Simulation summary

α-cristobalite SiO2(101) surface with 4.9 single silanol groups/nm², reaction O-AlEt2* + H2 → O-AlHEt* + C2H6 (co-reactant's ligand exchange; following O-H* + AlEt3 → O-AlEt2* + C2H6; the grafted Al is bonded to one O and one OH of the surface), 1.63 nm² cell | HSE06-D3(BJ)//r²SCAN+rVV10 with a CCSD(T) cluster correction (remark: r2SCAN+rVV10 missed its lab check on barriers; includes a rearrangement after desorption) | overall activation energy (maximum energy increase from any state to any later state, including desorption): 1.84 eV